Calculated properties

crystal	system	functional	remark	result
gaseous HfCl2(NH3)	name: amminedichlorohafnium	binary-encounter-Bethe (BEB) theory on G0W0 levels//ωB97X-D3(BJ)	not checked against measurements; spin-contaminated	peak total electron-impact ionisation cross-section 16.5 Å²; electron energy E_max at peak ionization cross section 62 eV
gaseous TeO2Cl2	name: dichlorodioxotellurium	binary-encounter-Bethe (BEB) theory on Hartree-Fock orbitals with an ωB97M-V threshold	this method missed its lab check	peak total electron-impact ionisation cross-section 11.3 Å²
gaseous GeH3(NHtBu)	name: (tert-butylamino)germane	binary-encounter-Bethe (BEB) theory on G0W0 levels//ωB97X-D3(BJ)	this method missed its lab check	peak total electron-impact ionisation cross-section 18.9 Å²
gaseous SnCl2(C2H4)	name: dichloro(ethylene)tin	binary-encounter-Bethe (BEB) theory on Hartree-Fock orbitals with an ωB97M-V threshold	this method missed its lab check	peak total electron-impact ionisation cross-section 15.3 Å²